## orthorhombic yttrium gallium silicide (Y2GaSi2) (Immm), (100) facet, 8.0 Å film
PET-OMAD-S (machine-learned potential) results
surface energy: 1.28 J/m2

## (0001)-oriented hexagonal C40 TiSi2 surface, 4.4 Å film
HSE06 results
remark: doubtful: it includes the strain energy of another functional's geometry
surface energy: 2.00 J/m2

## rhombohedral silver antimonide (AgSb3) (R-3m), (11-20) facet, 12.6 Å film
HSE06 results
remark: doubtful: it includes the strain energy of another functional's geometry
surface energy: 0.41 J/m2

## orthorhombic Ti2Ta2Zn intermetallic (Fmmm), (010) facet, 4.3 Å film
r2SCAN results
surface energy: 2.01 J/m2